crystal; space group; case; theory; remark; result
ZrHfO4; Pc, no. 7; pair made of an O self-interstitial and a Ta-for-Hf substitution, ordered phase of the alloy, minimum-energy defect configuration at each q; DD-r²SCAN; not checked against measurements; "lowest eigenvalue of the elastic dipole tensor in charge state +1, with the Fermi level at the VBM (positive for lattice expansion) -6.4 eV; middle principal elastic dipole moment at charge +1, Fermi level at VBM (sign convention: positive expands the crystal) 5.3 eV; most positive principal value of the elastic dipole tensor for charge state +1, Fermi level pinned at the VBM (positive for an expansive defect) 10.6 eV"
Si-O bond breaking by HF in the water-solvated Si(CH3)F2-OSiH3 cluster model of a low-permittivity organosilicate; -; 1 M etchant, 3 more waters treated explicitly, associative channel, distinct from the lowest-lying path found; DLPNO-CCSD(T)/CBS//B3LYP-D4 plus ωB97M-V/SMD solvation; this method missed its lab check; activation free energy at 25 °C (largest rise from the reactants or any earlier minimum) 63.7 kJ mol⁻¹